[DFT-r2SCAN] interstitial molybdenum impurity in amorphous hydrogenated carbon (a-C:H, 36% H), Fermi level at the middle of the band gap (remark: not checked against measurements; the glass is a bond-switching model; no lower charge was tried; an electronic state is unsure): preferred charge state = 0.00 e
[HSE06 on r2SCAN geometries] Si in Fd-3m, interstitial K at the 30° Shockley partial, Burgers vector 1/6⟨112⟩, line along ⟨110⟩, glide plane (111), core structure: glide set, with its core atoms paired along the line, one defect per 15.4 Å of line (remark: not checked against measurements): ground-state charge of the core-segregated defect with EF at the middle of the band gap = 1 e, equilibrium charge state q in the bulk for EF = E_VBM + Eg/2 = 1 e, bulk defect level (+1/-1) above Ev = 0.87 eV
[HSE06 on r2SCAN geometries] one extra Cu atom in 7% F fluorosilicate glass (SiOF), Fermi level at the middle of the band gap (remark: not checked against measurements; the glass is a bond-switching model): preferred charge state = 1 e
[r2SCAN+rVV10 on r2SCAN geometries] an extra Sb atom in amorphous Si2N2O, Fermi level at mid-gap (remark: not checked against measurements; a learned potential made the glass; the guest binds to a flaw of the glass in some cells): preferred charge state = 0.00 e
[r2SCAN+rVV10 on r2SCAN geometries] Ni_i in amorphous Si3N4, Fermi level at the middle of the band gap (remark: not checked against measurements; a learned potential made the glass; the guest binds to a flaw of the glass in some cells): preferred charge state = 0.00 e
[DFT-r2SCAN] Ba_i in amorphous Si3N4, Fermi level at the middle of the band gap (remark: not checked against measurements; a learned potential made the glass; no lower charge was tried; the guest binds to a flaw of the glass in some cells): preferred charge state = 0.00 e
[DD-PBE0 on r2SCAN geometries] Li_i in amorphous Ta3N5, Fermi level at the middle of the band gap (remark: not checked against measurements; a learned potential made the glass): preferred charge state = 1 e
[DD-PBE0 on r2SCAN geometries] single Mo interstitial in borosilicate glass containing four B per 15 Si atoms, Fermi level at the middle of the band gap (remark: not checked against measurements; the glass is a bond-switching model): preferred charge state = 1 e
[r2SCAN+rVV10 on r2SCAN geometries] Na_i in amorphous La2O3, Fermi level at the middle of the band gap (remark: not checked against measurements; a learned potential made the glass): preferred charge state = 1 e
[DFT-r2SCAN] single Mo impurity in organosilicate low-k glass (SiCOH) with one methyl group for each three Si, Fermi level at the middle of the band gap (remark: not checked against measurements; the glass is a bond-switching model; a higher charge may be more stable): preferred charge state = 1 e
[HSE06 on r2SCAN geometries] an extra Li atom in amorphous AlN, Fermi level at mid-gap (remark: not checked against measurements; a learned potential made the glass): preferred charge state = 1 e
[DFT-r2SCAN] an extra Al atom in amorphous SiBCN with 8% H, Fermi level at mid-gap (remark: not checked against measurements; the glass is a bond-switching model; the guest binds to a flaw of the glass in some cells): preferred charge state = 1 e
[DD-PBE0 on r2SCAN geometries] Mg_i in amorphous TiO2, Fermi level at the middle of the band gap (remark: not checked against measurements; a learned potential made the glass): preferred charge state = 2 e
[DFT-r2SCAN] an extra Na atom in amorphous Na2Si2O5, Fermi level at mid-gap (remark: not checked against measurements; a learned potential made the glass): preferred charge state = 1 e
[DD-PBE0 on r2SCAN geometries] Sc_i in amorphous SiO2, Fermi level at the middle of the band gap (remark: not checked against measurements; a learned potential made the glass): preferred charge state = 1 e
[HSE06 on r2SCAN geometries] cubic GaAs in F-43m, no. 216, Si_As at the As core of the 90° Shockley partial dislocation, Burgers vector 1/6⟨112⟩, line along ⟨110⟩, glide plane (111), core structure: glide set, with the double-period reconstruction, one defect per 16.0 Å of line (remark: not checked against measurements): ground-state charge of the core-segregated defect with EF at the middle of the band gap = -1 e, equilibrium charge state q in the bulk for EF = E_VBM + Eg/2 = -1 e
[HSE06 on r2SCAN geometries] Ga_i in amorphous Al2O3, Fermi level at the middle of the band gap (remark: not checked against measurements; a learned potential made the glass): preferred charge state = 1 e
[DD-PBE0 on r2SCAN geometries] Co_i in amorphous Al2O3, Fermi level at the middle of the band gap (remark: not checked against measurements; a learned potential made the glass): preferred charge state = 2 e
[PBEsol on r2SCAN geometries] an extra Sn atom in hydrogenated amorphous silicon nitride (SiN:H) with 20% H, Fermi level at mid-gap (remark: not checked against measurements; the glass is a bond-switching model; no lower charge was tried; the guest binds to a flaw of the glass in some cells): preferred charge state = 0.00 e
[DFT-r2SCAN] an extra Co atom in amorphous HfSiO4, Fermi level at mid-gap (remark: not checked against measurements; a learned potential made the glass): preferred charge state = 2 e
[r2SCAN+rVV10 on r2SCAN geometries] an extra Ca atom in amorphous Al2O3, Fermi level at mid-gap (remark: not checked against measurements; a learned potential made the glass): preferred charge state = 2 e
[HSE06 on r2SCAN geometries] K atom dissolved interstitially in amorphous SiBCN with 8% H content, Fermi level at the middle of the band gap (remark: not checked against measurements; the glass is a bond-switching model; the guest binds to a flaw of the glass in some cells): preferred charge state = 1 e
[HSE06 on r2SCAN geometries] Ru_i in amorphous Nb2O5, Fermi level at the middle of the band gap (remark: not checked against measurements; a learned potential made the glass): preferred charge state = 3 e
[HSE06 on r2SCAN geometries] an extra La atom in amorphous InGaZnO4, Fermi level at mid-gap (remark: not checked against measurements; a learned potential made the glass): preferred charge state = 3 e